Q: What does DFT-r2SCAN give for the Fe$_{3}$Ga$_{2}$(10-11) surface in R-3m (d$_{slab}$ = 10.1 Å)?
A: The density of states within about 0.2 eV of the Fermi level is 0.467 states/eV per atom, the spin polarisation near the Fermi level is -23.46 % and the largest spin moment on one atom is 2.953 μB.

Q: What does DFT-r2SCAN give for the (11-20) surface of KCuSe in P63/mmc (6.2 Å film)?
A: The surface energy is 0.38 J/m².

Q: What does DFT-PBEsol give for the C$_{3}$Nb$_{2}$Zr(010) surface in Immm (d$_{slab}$ = 4.5 Å)?
A: The density of states within about 0.2 eV of the Fermi level is 0.408 states/eV per atom.

Q: What does DFT-PBEsol give for a Si-for-Al substitution ($\mathrm{Si_{Al}}$) (4-fold site) in Al$_{5}$Ba$_{3}$SnSr$_{2}$ in P-6m2 (1-in-20 replacement)?
A: The density of states within about 0.4 eV of the Fermi level is 0.477 states/eV per atom.

Q: What does PBE0@PBE give for a thin (001)-oriented layer of O$_{2}$Zr (thickness ≈ 8 Å, Se substituted for the outermost O)?
A: The electron affinity is 4.15 eV.

Task: estimate the DFT-r2SCAN result for the (110) surface of Pd2InAl in P4/mmm (17.3 Å film).
Answer: density of states within about 0.2 eV of the Fermi level 0.321 states/eV per atom

Q: What does vdW-DF-C09 give for As substituting for Bi in In2PBi in I-42d (1 in 8) (remark: doubtful: it includes the strain energy of another functional's geometry)?
A: The substitution energy is -0.44 eV.

Q: What does HSE12s give for BrFe$_{5}$O$_{8}$ in Pmm2 (pair in the far arrangement)?
A: The largest spin moment on one atom is 4.301 μB.

Task: estimate the DFT-r2SCAN result for a neutral Ge vacancy in Hf4AuGeN2 in P-6m2 (32-atom cell).
Answer: mean outward shift of the defect site's first shell of neighbours -0.035 Å and largest shift of a host atom 0.060 Å

Q: What does r2SCAN+rVV10 give for the CGaMnMo(11-20) surface in P-3m1 (d$_{slab}$ = 4.4 Å)?
A: The density of states within about 0.2 eV of the Fermi level is 0.433 states/eV per atom, the spin polarisation near the Fermi level is -3.18 % and the largest spin moment on one atom is 3.128 μB.

Q: What does DFT-PBEsol give for the Ca$_{2}$HfO$_{6}$Pb(010) surface in P2$_{1}$/c (d$_{slab}$ = 11.6 Å)?
A: The electron affinity is 4.43 eV.

Q: What does DFT-PBEsol give for Co$_{2}$Ge$_{3}$RhSc$_{3}$ in Amm2?
A: The density of states within about 0.2 eV of the Fermi level is 0.520 states/eV per atom, the shear modulus (Hill average) is 78.55 GPa, the Young's modulus (Hill average) is 200.4 GPa, the Poisson's ratio (Hill average) is 0.276, the longitudinal speed of sound in a polycrystal is 6.030 km/s and the transverse speed of sound in a polycrystal is 3.354 km/s.

Q: What does DFT-HSE06 give for the N$_{4}$Ti$_{4}$V(001) surface in I4/m (d$_{slab}$ = 8.4 Å)?
A: The work function is 3.03 eV.

Task: estimate the EAM (force field) result for FePt2Ni6 in C2/m.
Answer: volume 11.5 Å³ per atom

Q: What does AM05 give for a neutral missing Al atom ($\mathrm{v_{Al}}$) (next to 10 Al and 2 Ni) in Al$_{3}$Ni in Pmmm (32-site supercell)?
A: The density of states within about 0.4 eV of the Fermi level is 0.402 states/eV per atom.

Task: estimate the EAM (force field) result for the (010) surface of TaWMo3 in Cm (6.7 Å film).
Answer: surface energy 2.26 J/m²